{"formula": "amorphous SiO2 surface bearing 4.1 OH groups per nm²", "case": "reaction MoF6 → MoF5* + F* at a full inhibitor layer of bis(dimethylamino)dimethylsilane (bound by SiMe2(NMe2)2 + H* → SiC4H12N* + C2H7N; 2.1 per nm²), lateral cell area 1.45 nm², under 10 Pa of gas", "xc": "transition-state theory on HSE06-D3(BJ)//r2SCAN+rVV10", "remark": "not checked against measurements; its electronic state is in doubt; one patch of a glass that a learned potential made; the slab has a lower form; with estimated vibrations", "log10[k(400 °C)/s⁻¹] for the adsorbed precursor state reacting": -3.0}
{"formula": "amorphous HfO2 surface bearing 6.7 OH groups per nm²", "case": "reaction O-H* + Ru(PhEt)(Et-chd) → O-Ru(Et-chd)(PhEt·H)* (Ru(PhEt)(Et-chd) = (1-ethyl-1,4-cyclohexadiene)(ethylbenzene)ruthenium), lateral cell area 1.19 nm², under 10 Pa of gas", "xc": "transition-state theory on rev-vdW-DF2//r2SCAN+rVV10", "remark": "this method missed its lab check on sticking probabilities; a lower path may exist; crowded by its periodic images; one patch of a glass that a learned potential made; with estimated vibrations", "log10[k(250 °C)/s⁻¹] for the adsorbed precursor state reacting": -6.4}
{"formula": "clean Ru(0001)", "case": "reaction Ru(chd)(CO)3 → Ru(chd)(CO)3* (between the inhibitors; Ru(chd)(CO)3 = tricarbonyl(1,3-cyclohexadiene)ruthenium) at a full inhibitor layer of bis(dimethylamino)dimethylsilane (bound by SiMe2(NMe2)2 → SiC6H17N2* + ½ H2; 1.9 per nm²), lateral cell area 1.57 nm², under 10 Pa of gas", "xc": "transition-state theory on rev-vdW-DF2//r2SCAN+rVV10", "remark": "not checked against measurements; from a constrained structure, not a true saddle; the inhibitors move aside, over an unknown barrier; the top may be a constrained point on the way into the layer; with estimated vibrations", "log10[k(250 °C)/s⁻¹] for the adsorbed precursor state reacting": 1.3}
{"formula": "amorphous Si3N4 with 4.3 NH2 and 4.3 NH per nm²", "case": "reaction Ru(tmm)(CO)3 → Ru(tmm)(CO)2* + CO (Ru(tmm)(CO)3 = tricarbonyl(trimethylenemethane)ruthenium) at a full inhibitor layer of methanesulfonic acid (bound by MeSO3H + NH2* → CH3SO3* + NH3; 3.4 per nm²), 1.16 nm² cell, gas at 10 Pa", "xc": "transition-state theory on rev-vdW-DF2//r2SCAN+rVV10", "remark": "not checked against measurements; from a constrained structure, not a true saddle; its edge-sharing tetrahedra may be unusually reactive; one patch of a glass that a learned potential made; the slab has a lower form; with estimated vibrations", "log10[k(250 °C)/s⁻¹] for the adsorbed precursor state reacting": -25.4}
{"formula": "amorphous Al2O3 surface bearing 7.2 OH groups per nm²", "case": "reaction O-H* + Hf(NMe2)4 → O-Hf(NMe2)3* + HNMe2 (Hf(NMe2)4 = tetrakis(dimethylamido)hafnium) at a full inhibitor layer of butylphosphonic acid (bound by BuPO3H2 + OH* → PC4H10O3* + H2O; 5.4 per nm²), lateral cell area 1.11 nm², under 10 Pa of gas", "xc": "transition-state theory on HSE06-D3(BJ)//r2SCAN+rVV10", "remark": "not checked against measurements; from a constrained structure, not a true saddle; one patch of a glass that a learned potential made; the reference layer relaxed to a lower form; the slab has a lower form; with estimated vibrations", "log10[k(250 °C)/s⁻¹] for the adsorbed precursor state reacting": -129.8}